First-principles data

[PBEsol] polar orthorhombic (Pca21) ZrO2 with Ca on 6.25% of the cation sites and compensating vacancies on 3.12% of the O sites, (001) film at +2% biaxial strain, one quasi-random Zr30Ca2O62 cell (remark: not checked against measurements; the polar phase is strongly distorted; linear only in small fields): ⟨ε^S⟩, static relative permittivity = 41.1, out-of-plane static dielectric constant at fixed strain = 56.8, clamped static relative permittivity along a (long axis) = 26.1, clamped static relative permittivity along b = 40.4, low-frequency dielectric constant along [001], the polar axis, at constant strain = 56.8
[r²SCAN+rVV10 with PBEsol's Born charges and ε∞] Ruddlesden–Popper (RP) compound Ca4Zr3O10, (001) film at +2% biaxial strain, space group Pc, the ideal Ruddlesden-Popper cell's axes a ≤ b, single domain at 0 K and fixed strain (remark: not checked against measurements; the Ruddlesden-Popper cell can't hold tilts that may lower it): average static dielectric constant = 28.8, static dielectric constant εs normal to the film plane = 22.1, static κ along the a axis = 32.2, static permittivity εb = 32.2, static k value in the c direction = 22.1